PtNi2 [C2/m], (010) surface, 3.7 Å film by GGA-PBEsol -> work function Φ 5.39 eV
Ta6Cr5Mn [Immm], (001) surface, 13.0 Å film by GGA-PBEsol -> work function Φ 4.75 eV
AmOCl (americium oxychloride) [P4/nmm, #129], (100) face, 9.9 Å film by r²SCAN (remark: doubtful) -> work function Φ 4.07 eV
(100)-oriented Cr2Rh3Pt4 surface [C2/m, #12], 8.1 Å film by vdW-DF-cx (remark: not the ground state; doubtful) -> work function Φ 4.41 eV
(100)-oriented Sc2Cu2Zn3 surface [C2/m, #12], 4.2 Å film by r2SCAN+D3(BJ) -> work function Φ 3.44 eV
(11-20)-oriented Sr2CuGa surface [R3m, #160], 4.3 Å film by HSE -> work function Φ 2.74 eV
Mg5Au3 [I4/mcm], (100) surface, 10.6 Å film by TASK -> work function Φ 3.66 eV
(11-20)-oriented TaNbInC surface [P-6m2, #187], 4.7 Å film by SG4 -> work function Φ 3.66 eV